DFT results

C12H8CdN2O5 [P-1]; r2SCAN+rVV10 shifted to the HSE06 gap; index of refraction at 589 nm approximately perpendicular to the bc-plane: 1.64; n (λ = 589 nm, E at 32° to c): 1.96; refractive index at 589 nm for light polarized at 47° to b: 2.14
Ho1 N5 Sm4 [I4]; r2SCAN shifted to the HSE06 gap; refractive index for 589 nm light polarised normal to the c axis: 2.81; n (E ∥ c, λ = 589 nm): 2.85
Ag2 Pb1 S1 Se1 [I4cm]; r2SCAN shifted to the HSE06 gap with spin–orbit coupling; refractive index for 589 nm light polarised normal to the c axis: 4.26; n (E ∥ c, λ = 589 nm): 3.80
Nd₂(C₂O₄)(HPO₃)₂·4H₂O [P1̄]; r2SCAN shifted to the HSE06 gap; refractive index at 589 nm for light polarized at 47° to b: 1.54; refractive index at 589 nm for light polarized at 43° to b: 1.61; n (λ = 589 nm, E at 38° to c): 1.65
C₁₆H₁₇BrN₂O₄ [P1̄]; r2SCAN+rVV10 shifted to the HSE06 gap; refractive index at 589 nm for light polarized at 29° to b: 1.64; refractive index at 589 nm in a direction 3° from the a axis: 1.84; n (λ = 589 nm, E at 25° to c): 2.06
K2LiTl3Cl6 [C2/m]; r2SCAN+rVV10 shifted to the HSE06 gap; index of refraction along a at a wavelength of 589 nm: 1.91; refractive index nb at 589 nm: 1.91; refractive index along c* at a wavelength of 589 nm: 1.94
RaMnO3 [P63/mmc]; r2SCAN+U shifted to the HSE06 gap; refractive index for 589 nm light polarised normal to the c axis: 2.14; n (E ∥ c, λ = 589 nm): 2.41
Cs1 H1 Te1 [Amm2]; r2SCAN+rVV10 shifted to the HSE06 gap; index of refraction along a at a wavelength of 589 nm: 2.98; refractive index nb at 589 nm: 2.01; n (E ∥ c, λ = 589 nm): 1.98
Rb3NaCo2Cl8 [P-3m1]; r2SCAN+U+rVV10 shifted to the HSE06 gap; refractive index for 589 nm light polarised normal to the c axis: 1.63; n (E ∥ c, λ = 589 nm): 1.67
Cs1 Cu2 Rb1 S2 [P2₁/m]; r2SCAN+rVV10 shifted to the HSE06 gap; n (E ∥ c, λ = 589 nm): 1.86; refractive index at 589 nm normal to the bc plane: 2.09; refractive index nb at 589 nm: 2.51
K3 O8 P2 Sc1 [P3̄]; r2SCAN shifted to the HSE06 gap; refractive index for 589 nm light polarised normal to the c axis: 1.65; n (E ∥ c, λ = 589 nm): 1.63
Cs5 Np1 S6 [C2/m]; r2SCAN+rVV10 shifted to the HSE06 gap; refractive index at 589 nm in a direction 33° from the a axis: 2.55; refractive index nb at 589 nm: 2.55; n (λ = 589 nm, E at 53° to c): 2.62
SrTi3(BO3)4 [C2]; r2SCAN+U shifted to the HSE06 gap; n (λ = 589 nm, E at 44° to c): 1.60; refractive index nb at 589 nm: 1.83; refractive index at 589 nm in a direction 21° from the a axis: 1.93
Fe1 Ga1 O6 Sb1 [C2/c]; r2SCAN+U shifted to the HSE06 gap; refractive index at 589 nm in a direction 31° from the a axis: 2.22; refractive index nb at 589 nm: 2.52; n (λ = 589 nm, E at 35° to c): 4.66
K1 Na3 Se6 U2 [C2/m]; r2SCAN+rVV10 shifted to the HSE06 gap; n (λ = 589 nm, E at 16° to c): 2.21; refractive index at 589 nm in a direction 27° from the a axis: 2.45; refractive index nb at 589 nm: 2.51
C15H16N2O6 [P21]; r2SCAN+rVV10 shifted to the HSE06 gap; refractive index at 589 nm in a direction 35° from the a axis: 1.60; refractive index nb at 589 nm: 1.71; n (λ = 589 nm, E at 38° to c): 1.75